Computed values

HZO (HfZrO4) (space group Pc, no. 7), Y_{Hf}-Sr_{Hf} complex, polar orthorhombic phase, Hf and Zr in alternate (001) planes, charge 0, spin 1/2, about C1 symmetry, nucleus: Zr with 7 O at 2.08 to 2.30 Å, 2.11 Å from the atom with the most spin by r2SCAN on HSE06 geometries (remark: a lower, rearranged state exists) → quadrupole coupling eQVzz/h of ⁹¹Zr -32.3 MHz, net spin on the atom (in its Voronoi cell) -0.013 electrons
monoclinic zirconia (space group P21/c, no. 14), Se_{O} defect, charge -1, spin 1/2, on the O site with 3 Zr at a mean 2.09 Å, about C1 symmetry, nucleus: Zr with 7 O at 2.06 to 2.29 Å, 3.13 Å from the atom with the most spin by r2SCAN on HSE06 geometries (remark: not checked against measurements) → quadrupole coupling eQVzz/h of ⁹¹Zr -7.40 MHz